Task: estimate the r2SCAN meta-GGA result for Ca3Ni4Al2 [C2/m].
Answer: reflectance (450 nm) 53 %, reflectance (550 nm) 53 %, reflectance (633 nm) 58 % and reflectance (650 nm) 59 %

Task: estimate the r2SCAN meta-GGA result for SrMg5Cu2 [Immm].
Answer: reflectance (450 nm) 72 %, reflectance (550 nm) 75 %, reflectance (633 nm) 76 % and reflectance (650 nm) 76 %

Q: What does r2SCAN meta-GGA give for La2MgZn4Al3 [P-4m2]?
A: The reflectance (450 nm) is 58 %, the reflectance (550 nm) is 58 %, the reflectance (633 nm) is 58 % and the reflectance (650 nm) is 58 %.

Task: estimate the r2SCAN meta-GGA result for AuTi2S4 [Fd-3m].
Answer: reflectance (450 nm) 40 %, reflectance (550 nm) 36 %, reflectance (633 nm) 38 % and reflectance (650 nm) 38 %

Q: What does r2SCAN meta-GGA give for Mg3Ru5P4 [Pm]?
A: The reflectance (450 nm) is 49 %, the reflectance (550 nm) is 47 %, the reflectance (633 nm) is 50 % and the reflectance (650 nm) is 50 %.

Q: What does r2SCAN meta-GGA give for CaAl [Pmmn]?
A: The reflectance (450 nm) is 55 %, the reflectance (550 nm) is 57 %, the reflectance (633 nm) is 59 % and the reflectance (650 nm) is 59 %.

Q: What does r2SCAN meta-GGA give for Ag3BiO4 [P-43n]?
A: The reflectance (450 nm) is 33 %, the reflectance (550 nm) is 28 %, the reflectance (633 nm) is 22 % and the reflectance (650 nm) is 21 %.

Task: estimate the r2SCAN meta-GGA result for YScRu4 [F-43m].
Answer: reflectance (450 nm) 75 %, reflectance (550 nm) 75 %, reflectance (633 nm) 77 % and reflectance (650 nm) 76 %

Q: What does r2SCAN meta-GGA give for Nb3W13 [Amm2]?
A: The reflectance (450 nm) is 53 %, the reflectance (550 nm) is 55 %, the reflectance (633 nm) is 59 % and the reflectance (650 nm) is 59 %.

Q: What does r2SCAN meta-GGA give for Zr2TiNi [P4mm]?
A: The reflectance (450 nm) is 52 %, the reflectance (550 nm) is 61 %, the reflectance (633 nm) is 66 % and the reflectance (650 nm) is 66 %.

Q: What does r2SCAN meta-GGA give for CaY2ScSe4 [P2/m]?
A: The reflectance (450 nm) is 7 %, the reflectance (550 nm) is 22 %, the reflectance (633 nm) is 58 % and the reflectance (650 nm) is 62 %.

Task: estimate the r2SCAN meta-GGA result for monoclinic Nb6C5.
Answer: reflectance (450 nm) 51 %, reflectance (550 nm) 58 %, reflectance (633 nm) 60 % and reflectance (650 nm) 60 %

Task: estimate the r2SCAN meta-GGA result for Mg2Pt3Zn [Cmmm].
Answer: reflectance (450 nm) 54 %, reflectance (550 nm) 59 %, reflectance (633 nm) 62 % and reflectance (650 nm) 63 %

Q: What does r2SCAN meta-GGA give for Sr2CaPd4As3 [P-4m2]?
A: The reflectance (450 nm) is 39 %, the reflectance (550 nm) is 37 %, the reflectance (633 nm) is 44 % and the reflectance (650 nm) is 44 %.

Q: What does r2SCAN meta-GGA give for Ti3VGa2C2 [P3m1]?
A: The reflectance (450 nm) is 49 %, the reflectance (550 nm) is 51 %, the reflectance (633 nm) is 50 % and the reflectance (650 nm) is 50 %.

Q: What does r2SCAN meta-GGA give for Ta3VMo2 [P4/mmm]?
A: The reflectance (450 nm) is 50 %, the reflectance (550 nm) is 50 %, the reflectance (633 nm) is 53 % and the reflectance (650 nm) is 54 %.

Q: What does r2SCAN meta-GGA give for LuPd5As [P4/mmm]?
A: The reflectance (450 nm) is 50 %, the reflectance (550 nm) is 63 %, the reflectance (633 nm) is 62 % and the reflectance (650 nm) is 62 %.

Task: estimate the r2SCAN meta-GGA result for CuAg4 [I4/mmm].
Answer: reflectance (450 nm) 64 %, reflectance (550 nm) 87 %, reflectance (633 nm) 95 % and reflectance (650 nm) 96 %

Q: What does r2SCAN meta-GGA give for LaPt2Au10 [Fmmm]?
A: The reflectance (450 nm) is 54 %, the reflectance (550 nm) is 56 %, the reflectance (633 nm) is 58 % and the reflectance (650 nm) is 59 %.

Q: What does r2SCAN meta-GGA give for LaY2Mg6 [P6/mmm]?
A: The reflectance (450 nm) is 63 %, the reflectance (550 nm) is 65 %, the reflectance (633 nm) is 66 % and the reflectance (650 nm) is 66 %.

Task: estimate the r2SCAN meta-GGA result for PtCu2 [I41/amd].
Answer: reflectance (450 nm) 58 %, reflectance (550 nm) 65 %, reflectance (633 nm) 68 % and reflectance (650 nm) 68 %

Q: What does r2SCAN meta-GGA give for TiNi6Al [P4/mmm]?
A: The reflectance (450 nm) is 62 %, the reflectance (550 nm) is 65 %, the reflectance (633 nm) is 71 % and the reflectance (650 nm) is 70 %.

Task: estimate the r2SCAN meta-GGA result for LaMg2Zn2In2 [R-3m].
Answer: reflectance (450 nm) 56 %, reflectance (550 nm) 60 %, reflectance (633 nm) 59 % and reflectance (650 nm) 59 %

Q: What does r²SCAN+rVV10 give for La3PtTe2 [I4/mmm]?
A: The reflectance (450 nm) is 29 %, the reflectance (550 nm) is 22 %, the reflectance (633 nm) is 23 % and the reflectance (650 nm) is 23 %.

Q: What does r2SCAN meta-GGA give for AgHf2S4 [Fd-3m]?
A: The reflectance (450 nm) is 35 %, the reflectance (550 nm) is 25 %, the reflectance (633 nm) is 19 % and the reflectance (650 nm) is 18 %.

Task: estimate the r2SCAN meta-GGA result for Hf2GaGe3 [Amm2].
Answer: reflectance (450 nm) 54 %, reflectance (550 nm) 55 %, reflectance (633 nm) 53 % and reflectance (650 nm) 52 %

Q: What does r2SCAN meta-GGA give for Nb4SbS8 [P63/mmc]?
A: The reflectance (450 nm) is 38 %, the reflectance (550 nm) is 38 %, the reflectance (633 nm) is 36 % and the reflectance (650 nm) is 36 %.

Q: What does r2SCAN meta-GGA give for BaPt5Sn3 [Cmcm]?
A: The reflectance (450 nm) is 49 %, the reflectance (550 nm) is 54 %, the reflectance (633 nm) is 54 % and the reflectance (650 nm) is 54 %.

Task: estimate the r2SCAN meta-GGA result for Cu5Au [Cmmm].
Answer: reflectance (450 nm) 55 %, reflectance (550 nm) 65 %, reflectance (633 nm) 70 % and reflectance (650 nm) 71 %

Q: What does r2SCAN meta-GGA give for Pt7In3 [C2/m]?
A: The reflectance (450 nm) is 58 %, the reflectance (550 nm) is 61 %, the reflectance (633 nm) is 62 % and the reflectance (650 nm) is 62 %.

Task: estimate the r2SCAN meta-GGA result for Y8CP3S4 [R-3m].
Answer: reflectance (450 nm) 25 %, reflectance (550 nm) 24 %, reflectance (633 nm) 16 % and reflectance (650 nm) 14 %

Q: What does r2SCAN meta-GGA give for PdAgAuAl [P4mm]?
A: The reflectance (450 nm) is 57 %, the reflectance (550 nm) is 70 %, the reflectance (633 nm) is 81 % and the reflectance (650 nm) is 82 %.